DFT results

- In2GaAlAs4 in Pmm2: TASK computed bandgap energy 1.27 eV
- Al8Ge in I4/mmm: PET-MAD-S 1.6 (machine-learned potential) Voigt–Reuss–Hill shear modulus 24.64 GPa, Hill Young's modulus EH 67.14 GPa, elastic stiffness coefficient c11 116.8 GPa, elastic stiffness coefficient c12 59.71 GPa, elastic stiffness coefficient c13 68.39 GPa, elastic stiffness coefficient c33 105.5 GPa